Computed values

Crystal	Space group	Case	Theory	Remark	Result
Sc3CuAl2	P4/mmm	-	r2SCAN	-	near-Fermi-level density of states (DOS, window half-width ≈ 0.2 eV) 0.574 states/eV per atom
hexagonal YZrZn₆	P6̄m2	-	OFR2	-	near-Fermi-level density of states (DOS, window half-width ≈ 0.2 eV) 0.445 states/eV per atom
tetragonal Li₂ZnAsS₄	I4̄2m	-	rev-vdW-DF2	doubtful: the average over energy may be far from the value at the Fermi level itself, and can even change the other way	near-Fermi-level density of states (DOS, window half-width ≈ 0.2 eV) 0.382 states/eV per atom
trigonal Ge₆SiC	P3m1	-0.75% biaxial strain in the (0001) plane	PBEsol	-	near-Fermi-level density of states (DOS, window half-width ≈ 0.2 eV) 0.096 states/eV per atom; total energy per atom referenced to zero strain 1.286 meV atom⁻¹; ⟨σ∥⟩ (tension positive) -1.431 GPa
hexagonal PdMg₅	P6̄2m	-	WC	-	near-Fermi-level density of states (DOS, window half-width ≈ 0.2 eV) 0.374 states/eV per atom
orthorhombic Zr₅Ir	Cmmm	on the lattice of Nb5Ir	WC	-	near-Fermi-level density of states (DOS, window half-width ≈ 0.2 eV) 1.173 states/eV per atom
WC-type ZrTe	-	-	LDA	-	near-Fermi-level density of states (DOS, window half-width ≈ 0.2 eV) 0.143 states/eV per atom
tetragonal RuS₂	P4₂/mnm	-	r2SCAN	-	near-Fermi-level density of states (DOS, window half-width ≈ 0.2 eV) 0.364 states/eV per atom
monoclinic LaAg₃Al	Cm	-	BEEF-vdW	-	near-Fermi-level density of states (DOS, window half-width ≈ 0.2 eV) 0.525 states/eV per atom
hexagonal Sn₂Te	P6₃/mmc	-	r2SCAN-L	-	near-Fermi-level density of states (DOS, window half-width ≈ 0.2 eV) 0.484 states/eV per atom
orthorhombic Ta₃PtB₄	Pmmm	-	HSE06	-	near-Fermi-level density of states (DOS, window half-width ≈ 0.2 eV) 0.307 states/eV per atom
cubic HfNi₃	Pm3̄m	-	HSE06	-	near-Fermi-level density of states (DOS, window half-width ≈ 0.2 eV) 0.157 states/eV per atom; average Fermi velocity 3.360 10⁵ m/s; isotropic shear modulus μ (Hill approximation) 90.53 GPa; E_Hill 234.8 GPa; elastic modulus C11 304.5 GPa; elastic modulus C12 136.6 GPa
cubic Lu₃TlC	Pm3̄m	-	LDA	-	near-Fermi-level density of states (DOS, window half-width ≈ 0.2 eV) 0.126 states/eV per atom
SrCuIn2Ge	I4mm	-	LDA	-	near-Fermi-level density of states (DOS, window half-width ≈ 0.2 eV) 0.256 states/eV per atom
La3SeS2	P-3m1	on the lattice of Y3SeS2	r2SCAN+SOC	-	near-Fermi-level density of states (DOS, window half-width ≈ 0.2 eV) 0.466 states/eV per atom
TaW2B6	R-3m	-1% uniaxial strain along [11-20]	mBEEF	-	near-Fermi-level density of states (DOS, window half-width ≈ 0.2 eV) 0.299 states/eV per atom; total energy per atom referenced to zero strain 1.484 meV atom⁻¹; σ_uniaxial (tensile > 0) -5.460 GPa
trigonal AgZrSe₂	P3̄m1	-	PBEsol	-	near-Fermi-level density of states (DOS, window half-width ≈ 0.2 eV) 0.450 states/eV per atom; average Fermi velocity 4.837 10⁵ m/s; isotropic shear modulus μ (Hill approximation) 26.83 GPa; E_Hill 73.03 GPa; elastic modulus C11 123.9 GPa; elastic modulus C12 64.32 GPa
SrAlZn2Si2	P-3m1	-	r2SCAN	-	near-Fermi-level density of states (DOS, window half-width ≈ 0.2 eV) 0.280 states/eV per atom; ħω_p (directional average) 6.327 eV; in-plane Drude plasma frequency 7.477 eV; c-axis Drude plasma frequency 2.879 eV; bulk resistivity × MFP, directional mean 14.05 10⁻¹⁶ Ω m²; ρλ figure of merit for basal-plane transport 10.62 10⁻¹⁶ Ω m²
Sb3GaN2As2	Cmm2	-	PBEsol	-	near-Fermi-level density of states (DOS, window half-width ≈ 0.2 eV) 0.270 states/eV per atom
Zr4Au3In	P4/mmm	-	LDA	-	near-Fermi-level density of states (DOS, window half-width ≈ 0.2 eV) 0.937 states/eV per atom
NbPtAl2	P4/mmm	+1.5% uniaxial strain along [001]	PBEsol	-	near-Fermi-level density of states (DOS, window half-width ≈ 0.2 eV) 0.466 states/eV per atom; average Fermi velocity 4.259 10⁵ m/s; σ_uniaxial (tensile > 0) 0.189 GPa
NbPd2	Cmcm	on the lattice of NbNi2	BEEF-vdW	-	near-Fermi-level density of states (DOS, window half-width ≈ 0.2 eV) 0.708 states/eV per atom
cubic Nb₃Sb	Pm3̄n	+1.2% biaxial strain in the (110) plane	PBEsol	-	near-Fermi-level density of states (DOS, window half-width ≈ 0.2 eV) 0.593 states/eV per atom; total energy per atom referenced to zero strain 4.915 meV atom⁻¹; ⟨σ∥⟩ (tension positive) 3.598 GPa
rhombohedral Ta₃Mo₂	R3̄m	-	OFR2	-	near-Fermi-level density of states (DOS, window half-width ≈ 0.2 eV) 0.737 states/eV per atom